First-principles data

At the GGA-PBEsol level, Ti2V3Mo3 intermetallic (Pmm2) shows a density of states N(E) averaged over approximately EF ± 0.2 eV of 1.225 states/eV per atom.
According to DFT-LDA, Pd3TeSe5 (P31m) has a density of states N(E) averaged over approximately EF ± 0.2 eV of 0.401 states/eV per atom.
According to GGA-PBE, Pd3Ru3GeSi2 (P-6) has a density of states N(E) averaged over approximately EF ± 0.2 eV of 0.890 states/eV per atom, a DOS spin polarization near EF of -1.45 % and a maximum local spin moment of 0.195 Bohr magnetons.
In experiments on unstrained YFe2 (MgCu2 type, Fd-3m), the ordered moment is 1.77 μB (for Fe). According to GGA-PBE, C15 YFe2 (-3% biaxial strain in the (111) plane) has a density of states N(E) averaged over approximately EF ± 0.2 eV of 0.978 states/eV per atom, a DOS spin polarization near EF of -1.16 %, a maximum local spin moment of 1.851 Bohr magnetons and a half-trace of the in-plane stress tensor (compression negative) of -6.088 GPa.